First-principles data

formula & space group & case & functional & remark & result \\
\hline
La6InPb2 & P-62m & - & PBEsol & - & cell volume per atom 33 Å3/atom \\
AcBr2I & Cmcm & (100) surface, 9.6 Å film & TASK & - & calculated band gap 4.6 eV \\
GeS2 (germanium disulfide) & P4_2/nmc & - & MVS & - & median energy of optical transitions 6.934 eV \\
HfSnPtS6 & P312 & sheet, 4 layers & EV93 & doubtful: the cell may not be fully relaxed & ionization potential (IP) 6.2 eV \\
TiNb3C2Ge2 & P3m1 & - & PBEsol & - & E_form -0.7 eV atom⁻¹ \\
Al2Ga3N3SbAs & Cm & - & HSE06 & - & calculated band gap 0.0 eV \\
Ga8Cu3Pd2 & Cmmm & - & r2SCAN & doubtful: the k-mesh, or the interpolation on it, may be too coarse & lattice parameter along the a axis 8.167 Å; lattice parameter b 12.33 Å; cell parameter along the c axis 4.058 Å \\
Cu2Pt9Fe & P4/mmm & neutral iron-on-copper antisite defect, 48-atom simulation cell & r2SCAN & not the ground state & DOS near EF (about ±0.4 eV) 0.794 states/eV per atom; spin polarization near EF -8.09 %; net spin magnetic moment per cell 22.25 μ_B; largest atomic spin magnetic moment 3.566 μ_B \\
Ag7Au2 & P-31m & - & EAM (force field) & - & Hill shear modulus 32.19 GPa; Hill-averaged Young's modulus 88.01 GPa; c11 167.9 GPa; c12 90.52 GPa; c13 75.66 GPa; c33 172.3 GPa \\
LaYAg2 & P4/mmm & (110) surface, 10.3 Å film & PET-OMat-S (machine-learned potential) & - & surface energy γ 0.7 J/m^2 \\
Pt6Ge3Si & Amm2 & - & r2SCAN & - & cell volume per atom 16 Å3/atom \\
TaCoNiAl & F-43m & (110) surface, 6.3 Å film & r2SCAN & - & mean distance to the closest neighbouring atom 2.470 Å; film thickness measured between the outermost atomic centers 4.210 Å; minimum atomic pair distance r_min 2.409 Å \\
AlGa3Ca2 & Cm & - & r²SCAN+D3(BJ) & - & cell volume per atom 21 Å3/atom \\
Pt3RhSr2Si4 & P-4m2 & neutral native platinum interstitial, 30-atom supercell, referenced to the pure elements & HSE06 & doubtful: it includes the strain energy of another functional's geometry & ΔEf 1.3 eV \\
CsSnF3 & Pnma & neutral F vacancy (site 1 of 3), 40-atom cell, from the pure elements & r²SCAN+D3(BJ)-ATM & doubtful: it includes the strain energy of another functional's geometry & ΔEf 5.3 eV \\
Sc4TiAs5 & - & (100) film, about 8 Å thick ({310} on the underlying cubic axes), with Lu for the outermost Sc & PBEsol & - & mean distance to the closest neighbouring atom 2.581 Å; geometric thickness (center to center of the outermost atoms) 8.102 Å; nearest-neighbour distance from a substitution site to the rest of the slab 2.650 Å \\
BiInCs2I6 & R3 & - & LDA & doubtful & cell volume per atom 45 Å3/atom \\
In4S3Se3 & Cm & neutral indium vacancy (site 1 of 4), 30-atom supercell, referenced to the pure elements & PET-OMat-S (machine-learned potential) & - & ΔEf 3.4 eV \\
Rh12Mn2WCr & I4/mmm & - & PET-OMat-S (machine-learned potential) & - & cell volume per atom 14 Å3/atom \\
PtV8 & I4/mmm & - & HSE06 & - & DOS near EF (about ±0.2 eV) 0.733 states/eV per atom \\
Ti5Ge3N & P63/mcm & neutral N vacancy, 36-atom cell & r2SCAN & - & DOS near EF (about ±0.4 eV) 0.586 states/eV per atom \\
HgK2Rb2P2 & R-3m & - & HSE06 & - & calculated largest spacing between adjacent energy levels near the Fermi level 1.508 eV; calculated gap between the highest occupied and lowest unoccupied levels 1.508 eV \\
In2Pd4CaSr & P-6m2 & neutral palladium vacancy (11-fold site), 32-atom simulation cell & r2SCAN & - & DOS near EF (about ±0.4 eV) 0.448 states/eV per atom \\
Hf3Si2 & P4/mbm & niobium replacing hafnium (6-fold site), 8.33% Nb doping & MS0 & - & DOS near EF (about ±0.4 eV) 0.604 states/eV per atom \\
Zn2SiO4 & I-42d & Bi substituting for Zn, 1 in 8 & HSE06 & doubtful: it includes the strain energy of another functional's geometry & substitutional energy 4.2 eV \\
GaCrMg14 & P-6m2 & neutral hydrogen in an interstitial position, 32-atom simulation cell & SCAN+rVV10 & - & DOS near EF (about ±0.4 eV) 0.334 states/eV per atom; spin polarization near EF -6.45 %; net spin magnetic moment per cell 8.584 μ_B; largest atomic spin magnetic moment 4.054 μ_B \\
Pb10TeSSe8 & P-1 & - & PET-OMAD-S (machine-learned potential) & - & E_form -0.5 eV atom⁻¹ \\
(10-10) Cs2Sb2Al2O7 surface & P-3m1 & 9.9 Å thin film & HISS & - & ionization potential (IP) 4.9 eV \\
GaAl2Hf & F222 & - & BEEF-vdW & - & cell volume per atom 17 Å3/atom \\
(100) Sn3RhLa surface & I4mm & 9.5 Å thin film & r2SCAN & - & surface energy γ 0.8 J/m^2 \\
VO & P4/nmm & (100) surface, 7.0 Å film & LDA & - & DOS near EF (about ±0.2 eV) 0.843 states/eV per atom \\
AlZn2AgSe4 & I-42m & arsenic replacing selenium, 1/16 substitution & r2SCAN & - & lattice parameter along the a axis 5.795 Å; cell parameter along the c axis 11.27 Å; ⟨dNN⟩ (dopant site, 4-fold coordination) 2.450 Å; ΔV/V (per-atom volumes) -0.037 % \\